Calculated properties

r²SCAN gives Si-site B adjacent to Na in an interstitial position in alpha-quartz SiO2 (charge +1, C1 symmetry, local vibrational mode: the 3rd highest of 4, in a phonon gap) (remark: its lab check passed, but had no case like this) a ν_harm of 918 1/cm and a harmonic local-mode frequency with boron-10 substituted for the defect's boron-11 atom of 922 1/cm. r²SCAN gives a Sn substitutional adjacent to N in an interstitial position in diamond cubic Si (Fd-3m) (charge -1, Cs symmetry, local vibrational mode: the 3rd highest of 3, mostly of atoms other than the defect's N) a ν_harm of 548 1/cm and a harmonic vibrational frequency (64-site supercell, single k-point) of 551 1/cm. GGA-PBEsol predicts that the band of the C-H stretch of CH3 bonded to N (the highest in wavenumber of 4 such; one mode per cell) at the reacting site after the step N-H* + Hf(NEtMe)4 → N-Hf(NEtMe)3* + HNEtMe on β-Si3N4(0001) with 6.0 NH2 and 6.0 NH per nm² (1.5 nm² cell) (remark: such values missed their lab check in r2SCAN+rVV10; the product may have lower forms) has a ν̃_harm of 3037 1/cm.